First-principles data

Crystal  Space group  Case  Theory  Result
LuLiCs$_2$I$_6$  P4/mmm, tetragonal  P4/mmm ordering, 33% unlike pairs  SevenNet-0 (machine-learned potential)  mean atomic volume 45 Å3/atom
Hg$_2$Cd$_3$S$_4$Se  I-4m2, tetragonal  -  revTPSS  computed energy band gap 0.3 eV